Simulation summary

antiferrodistortive strontium titanium trioxide, osmium on the titanium site (Os_Ti), charge +3, spin 1/2, about C1 symmetry, nucleus: Ti with 6 O at 1.86 to 2.11 Å, 4.0 Å from the atom with the most spin, mean of 2 alike
functional: r²SCAN on HSE06 geometries
remark: not checked against measurements; some of the distortion may be the host's own
quadrupole coupling eQVzz/h of ⁴⁷Ti: 21.1 MHz